Computed values

* (100)-oriented Fe6Ga2Al surface (C2/m), 3.9 Å thick film: r²SCAN (remark: doubtful: the cells may differ in a second way, such as a distortion that only some of them made, so their differences needn't come from the stated change) workfunction 3.90 eV
* MoPt2Ag (P4/mmm), (110) surface, 5.9 Å film: r²SCAN workfunction 4.82 eV
* Sr2RhZn (R3m), (11-20) surface, 4.3 Å film: r2SCAN+D3(BJ) (remark: doubtful) workfunction 2.73 eV
* PtAg3, (11-20) film, about 8 Å thick ({110} on the underlying cubic axes): HSE workfunction 4.18 eV
* ordered Hf0.5Ti0.5Se1.25Te0.75 (Pm), two-dimensional (2D) nanosheet, layer count 3: rVV10 workfunction 5.15 eV
* (10-10)-oriented Y3IrPd2Al3 surface (P-62m), 12.1 Å thick film: r²SCAN workfunction 3.02 eV
* (100)-oriented ordered In0.6Ga0.4As0.4Sb0.6 surface (I-4m2), 6.6 Å thick film: SOGGA (remark: doubtful) workfunction 4.48 eV
* (11-20)-oriented RuCo2Ag surface (P3m1), 6.6 Å thick film: LDA workfunction 4.44 eV
* (110)-oriented Y5Ir4In surface (P4/mmm), 4.7 Å thick film: rev-vdW-DF2 workfunction 3.50 eV
* CaPd2SiP (I4mm), (100) surface, 6.2 Å film: HSE workfunction 4.04 eV
* (100)-oriented Ni6SiS2 surface (I4mm), 5.2 Å thick film: r²SCAN workfunction 4.83 eV
* (11-20)-oriented Ag4CuIn3 surface (P3m1), 7.7 Å thick film: HSE12s workfunction 4.06 eV
* (100)-oriented IrIn surface (C2/m), 12.0 Å thick film: MS-PBEl (remark: doubtful: the cells may differ in a second way, such as a distortion that only some of them made, so their differences needn't come from the stated change) workfunction 4.01 eV
* Co2ZnSi (P4/mmm), (110) surface, 7.6 Å film: LDA workfunction 5.04 eV
* NbSiSb (P4/nmm), (101) surface, 13.3 Å film: HSE workfunction 4.79 eV
* (010)-oriented Ba3Ge4 surface (Immm), 7.5 Å thick film: optB88-vdW workfunction 3.40 eV
* (100)-oriented CaMgPt2Al surface (I-4m2), 8.2 Å thick film: r²SCAN workfunction 3.70 eV
* (100)-oriented LaPdCuSn2 surface (P4/nmm), 4.5 Å thick film: rev-vdW-DF2 workfunction 4.13 eV
* (001)-oriented SrYSb surface (I4/mmm), 8.6 Å thick film: GGA-PBEsol workfunction 2.10 eV
* (10-10)-oriented LaRu2NiGa4 surface (R-3m), 4.8 Å thick film: r²SCAN workfunction 4.23 eV
* (100)-oriented CaNi3Sb2 surface (C2/m), 14.2 Å thick film: TASK workfunction 3.65 eV
* (10-10)-oriented La3RhIn3Sn2 surface (P-62m), 13.3 Å thick film: r2SCAN+SOC workfunction 3.14 eV
* La5Ir2Zn5, thin (100)-oriented layer, ~12 Å thick, indexed on the ordered crystal's axes: HSE workfunction 2.61 eV
* (001)-oriented Au3Cu2 surface (C2/m), 4.5 Å thick film: optB88-vdW (remark: doubtful: the k-mesh, or the interpolation on it, may be too coarse) workfunction 5.02 eV
* (111)-oriented L12 VPd3 surface, 4.4 Å thick film: r2SCAN+rVV10 workfunction 4.89 eV
* (100)-oriented ScPd2Cu surface (I4/mmm), 6.0 Å thick film: BEEF-vdW workfunction 4.21 eV
* Pd2InSb (P21/c), (100) surface, 7.9 Å film: r²SCAN workfunction 4.33 eV
* TiCo3, thin (0001)-oriented layer, about 8 Å thick, with tantalum in place of the outermost titanium: r²SCAN workfunction 5.11 eV
* BaMgAu (P4/nmm), (101) surface, 11.9 Å film: HSE workfunction 3.29 eV
* YSc2Te4, thin (001)-oriented layer, film thickness ~13 Å, plane indexed on the ordered lattice, S replacing the outermost Te atoms: HSE12s workfunction 4.39 eV
* Cu7Zn2, (10-10) film, about 12 Å thick, with Ag for the outermost Cu: rev-vdW-DF2 workfunction 4.94 eV
* (001)-oriented Ru5Rh surface (C2/m), 8.5 Å thick film: MGGAC workfunction 5.04 eV